DFT results

When La2Ag2In (space group #65) is calculated with r2SCAN, the ρλ figure of merit along the worst transport axis is 23.9 ×10⁻¹⁶ Ω m².
We ran r2SCAN on RhInGe (space group P-62m) and found that its C_abs/V of a small sphere in water (400–700 nm) is 17 μm²/μm³ and its C_abs/V of a small sphere in water (700–1350 nm) is 4.5 μm²/μm³.
We ran r2SCAN on Sc2NiAl4Si2 (space group #139) and found that its formation enthalpy is -0.60 eV/atom.
When TaVNi (space group #74) is calculated with r2SCAN, the imaginary part of the interband dielectric function at 0.5 eV is 101, the imaginary part of the interband dielectric function at 0.75 eV is 64, the imaginary part of the interband dielectric function at 1 eV is 48, the imaginary part of the interband dielectric function at 1.25 eV is 44, the imaginary part of the interband dielectric function at 1.5 eV is 36 and the imaginary part of the interband dielectric function at 2 eV is 26.
We ran r2SCAN on HfZr2Sn2 (space group P4/mbm) and found that its formation enthalpy is -0.52 eV/atom.
We ran r2SCAN+rVV10 shifted to the HSE06 gap on Cs3Dy2ScTe6 (space group #12) and found that its refractive index in the long-wavelength limit is 2.51, its electronic dielectric constant is 6.29, its 589 nm refractive index is 2.83, its birefringence in the long-wavelength limit is 0.129, its birefringence Δn at 589 nm is 0.264 and its threshold energy for direct absorption of 1 per micrometer is 2.58 eV.
When CaMnCoAs2 (space group Cm) is calculated with r2SCAN, the average spin moment per Mn atom including induced moments is 3.84 μB and the average spin moment per Co atom including induced moments is 2.01 μB.
We ran r2SCAN on CaLaGe2 (space group #38) and found that its theoretical bandgap is 0.00 eV.